| formula | case | theory | remark | result |
|---|---|---|---|---|
| C2H2 on amorphous HfO2 with 6.7 OH/nm² | coverage 0.84 per nm², intact | ωB97M-V//r2SCAN+rVV10 | not checked against measurements; one small patch, and a learned potential made the glass | adsorption energy (negative if bound) -0.62 eV |
| CH3Cl adsorbed on Si-terminated hexagonal MoSi2(10-11) | - | rev-vdW-DF2 | this method missed its lab check | adsorption energy (negative if bound) -0.36 eV; formation energy (against CH4(g), HCl(g) and H2(g)) 0.49 eV |
| SiH4/a-SiO2 (dried surface, strained exposed Si, 1.4 free OH nm⁻²) | coverage 0.69 per nm², intact | RPA+rSE@PBEsol//r2SCAN+rVV10 | not checked against measurements; one small patch, and a learned potential made the glass; the surface is metastable, as it has a lower form; at best metastable, as a reacted form is lower in r2SCAN+rVV10 | adsorption energy (negative if bound) -0.26 eV |
| atomic Cl adsorbed on Rh(111) precovered with 15.9 Si per nm² | 1.01 nm² cell | RPBE//rev-vdW-DF2 | the same calculation in rev-vdW-DF2 missed its lab check on clean surfaces | adsorption energy (negative if bound) -2.35 eV; change in adsorption energy from the clean surface (positive if weaker) 0.60 eV |
| AlEt3 adsorbed on bare Si(100), with buckled dimers (p(2×2)) | coverage 0.85 per nm², intact | r2SCAN+rVV10 | this method missed its lab check; counts from the monomer, though the vapour can be largely dimers; at best metastable, as a reacted form is lower in r2SCAN+rVV10 | adsorption energy (negative if bound) -1.48 eV |
| CoCp(CO)2 adsorbed on Si0.5Ge0.5(100)-(2×1), with one Cl on each dimer atom | coverage 0.82 per nm², intact | RPBE-D3//r2SCAN+rVV10 | not checked against measurements; one random arrangement of the alloy | adsorption energy (negative if bound) -0.41 eV |
| CF3COOH on amorphous Al2O3 with 7.2 OH/nm² | coverage 0.90 per nm², intact | ωB97M-V//r2SCAN+rVV10 | not checked against measurements; one small patch, and a learned potential made the glass; the surface is metastable, as it has a lower form; at best metastable, as a reacted form is lower in r2SCAN+rVV10 | adsorption energy (negative if bound) -1.28 eV |
| AlMe2Cl adsorbed on amorphous Si3N4 with 4.3 NH2 and 4.3 NH per nm² | coverage 0.86 per nm², intact | rev-vdW-DF2//r2SCAN+rVV10 | not checked against measurements; one small patch, and a learned potential made the glass; counts from the monomer, though the vapour can be largely dimers; the surface is metastable, as it has a lower form | adsorption energy (negative if bound) -1.81 eV |
| CHF3 on (1×1)-H/Ru(0001), H at fcc sites | coverage 0.99 per nm², intact | vdW-DF2 | not checked against measurements | adsorption energy (negative if bound) -0.18 eV |
| TiCl4 adsorbed on a free monolayer of WSe2 | coverage 0.66 per nm², intact | r2SCAN+rVV10 | not checked against measurements | adsorption energy (negative if bound) -0.42 eV |
| AlMe2Cl on the (100) face of bare TiN | coverage 0.86 per nm², intact | r2SCAN+rVV10 | this method missed its lab check; counts from the monomer, though the vapour can be largely dimers | adsorption energy (negative if bound) -2.40 eV |
| SiH2Cl2 on the 0.5 ML threefold-O (2×1) precovered W(110) surface | coverage 0.88 per nm², intact | rev-vdW-DF2 | not checked against measurements; at best metastable, as a reacted form is lower in r2SCAN+rVV10 | adsorption energy (negative if bound) -0.42 eV |